Computed values

compound, space group, system, theory, cubic forces at classical thermal displacements percent of harmonic, four phonon percent of heat carrying phonons scattering, tunnelling percent of conductivity
Y3AgGeS7, P63, at 300 K, DFT-r2SCAN, 17, 9, 18
corundum-type Mg₄Ta₂O₉, -, at 300 K, DFT-r2SCAN, 15, 3, 7
FePO₄-II, -, at 600 K, r2SCAN+U, 17, 13, 12
GeV₂O₆, P1̄, at 300 K, r2SCAN+U, 14, 4, 3
spinel MgCo₂O₄, -, at 300 K, r2SCAN+U, 13, 2, 2
V₂O₂(CN₂), P3̄m1, at 300 K, DFT-r2SCAN, 15, 15, 3
NiGa₂GeO₆, C2/c, at 600 K, r2SCAN+U, 20, 6, 6
ordered CuIn₀.₅Ga₀.₅S₂, I4̄2m, at 300 K, DFT-r2SCAN, 21, 15, 2
NiAlCr4S8, F-43m, at 300 K, DFT-r2SCAN, 17, 6, 1
GaVF₆, R3̄, at 300 K, r2SCAN+U, 19, 8, 5
wurtzite BAs, -, at 600 K, DFT-r2SCAN, 15, 44, 0.00
Ca₂RhTiO₆, P2₁/c, at 600 K, DFT-r2SCAN, 22, 12, 25
NbO₂I, Pnma, at 300 K, r2SCAN+rVV10, 14, 7, 2
SrRh2(SeO3)4, P2/m, at 300 K, DFT-r2SCAN, 15, 13, 6
ordered BaHf₀.₅Zr₀.₅N₂, P4mm, at 300 K, DFT-r2SCAN, 14, 11, 3
YMnO3, P63cm, at 600 K, r2SCAN+U, 21, 8, 17
BeCdSn₂As₄, I4̄, at 600 K, r2SCAN+rVV10, 25, 23, 2
AgCuFe₂O₄, P6̄m2, at 300 K, r2SCAN+U, 18, 13, 1
Ca₂MgSb₂, Cmc2₁, at 300 K, r2SCAN+rVV10, 18, 12, 7
SrVO(PO₄), C2/c, at 300 K, r2SCAN+U, 15, 7, 10
Hf₂Ru₃Sb₂, R3m, at 600 K, DFT-r2SCAN, 17, 6, 3
Zr2Ni2GaBi, I-42d, at 600 K, DFT-r2SCAN, 18, 6, 6
VOF₃, P2₁/c, at 300 K, r2SCAN+rVV10, 15, 13, 13
CoIn2SnO6, R3, at 600 K, r2SCAN+U, 21, 8, 10
WAl₅, P6₃22, at 300 K, DFT-r2SCAN, 13, 3, 3
GdNbO4, P2/c, at 300 K, DFT-r2SCAN, 14, 4, 5
V2OF4, C2/c, at 600 K, r2SCAN+U, 26, 10, 16
KSbO3, Fd-3m, at 300 K, DFT-r2SCAN, 15, 16, 13
LiGdO2, Pnma, at 300 K, DFT-r2SCAN, 17, 11, 9
YSc3O6, Ia-3, at 600 K, DFT-r2SCAN, 19, 5, 24
AcPaS₄, P4/mmm, at 600 K, r2SCAN+rVV10, 24, 9, 11
RbEu₂Br₅, I4/mcm, at 300 K, r2SCAN+rVV10, 23, 11, 21